DFT results

| compound | symmetry | case | functional | remark | result |
|---|---|---|---|---|---|
| RbKCdS2 | I-4m2 | - | HSE06 | - | calculated energy gap 2.00 eV |
| rhombohedral Al5As7In2 | R3m | - | PET-MAD-S 1.6 (machine-learned potential) | - | stiffness matrix element C44 30.74 GPa; Poisson's ratio (Voigt–Reuss–Hill average) 0.271; Vickers hardness predicted by an empirical model 5.230 GPa; polycrystalline longitudinal sound velocity 5.054 km/s; transverse sound velocity vt of the polycrystalline aggregate 2.832 km/s; Debye temperature from elastic constants 323.5 K |
| trigonal AgIn2NiPd | P3m1 | at 4 GPa | r2SCAN | - | ρλ figure of merit for c-axis transport 9.431 10⁻¹⁶ Ω m² |
| trigonal Hg3S5Se3Zn5 | P3m1 | - | HSE06 | - | formation enthalpy -0.65 eV per atom |
| monoclinic Cu2Lu2S3Se3Sr2 | Cm | +3% uniaxial strain along [010] | r2SCAN | without LO-TO splitting | top zone-centre optical mode 288 cm⁻¹ |
| tetragonal HfO4Pb | I41md | - | HSE06 | doubtful: the cell and its end members may not have kept one structure | ΔH_mix relative to PbO2 (P42/mnm) and HfO2 (P42/mnm) 33.60 meV/atom |
| rhombohedral F6RhY | R-3 | - | r2SCAN | - | GH 19.78 GPa; Hill-averaged Young's modulus 42.99 GPa; stiffness matrix element C11 35.21 GPa; stiffness matrix element C12 -7.77 GPa; stiffness matrix element C13 19.30 GPa |
| orthorhombic AsBi3Ga3In | Amm2 | -0.5% biaxial strain in the (001) plane | r2SCAN | - | average volume per atom 30.9 Å3/atom |
| CdInAlSe3Te | P1 | - | PET-OMat-S (machine-learned potential) | - | GH 16.61 GPa; Hill-averaged Young's modulus 41.44 GPa; Poisson's ratio (Voigt–Reuss–Hill average) 0.247; polycrystalline longitudinal sound velocity 3.188 km/s; transverse sound velocity vt of the polycrystalline aggregate 1.847 km/s; Debye temperature from elastic constants 196.1 K |
| trigonal GeMoSi | P3212 | - | r2SCAN | - | lowest zone-center optical phonon frequency (negative if imaginary) 154.1 cm⁻¹ |
| cubic Fe2InRe | Fm-3m | - | PBEsol+SOC | - | net magnetization 0.54 μB per atom |
| tetragonal Al2AsP | P-4m2 | - | PET-OMat-S (machine-learned potential) | - | maximum phonon frequency at Γ (simulation cell) 403.7 cm⁻¹ |
| trigonal Hg2SeTe | P3m1 | - | r2SCAN+rVV10+SOC | - | average volume per atom 31.5 Å3/atom |
| phi-AgIn2 | I4/mcm | at 0.5 GPa | PBEsol | - | density of states N(E) averaged over approximately EF ± 0.2 eV 0.389 states/eV per atom |
| tetragonal CoMoTa2 | P4/mmm | - | PBEsol | - | lowest zone-center optical phonon frequency (negative if imaginary) 88.27 cm⁻¹ |
| BaCdGa | P63/mmc | - | r2SCAN+SOC | - | formation enthalpy -0.39 eV per atom |